{"formula": "triclinic La3GdW6O24", "sg": "P1", "xc": "r2SCAN", "remark": "with a line 83% as strong at 627 cm⁻¹", "strongest IR peak position [1/cm]": 653}
{"formula": "orthorhombic Mg3Cr2O9", "sg": "Cmcm", "xc": "r2SCAN", "remark": "with a line 90% as strong at 1022 cm⁻¹", "strongest IR peak position [1/cm]": 898}